Computed values

Crystal & Space group & Method & ΔH$_{mix}$ relative to Sc$_2$Te$_3$ (R$\bar{3}$c) and Sc$_2$Se$_3$ (R$\bar{3}$c) [meV per atom] \\
\hline
Sc$_4$SeTe$_5$ & C2, #5 & HSE06 & 13.61 \\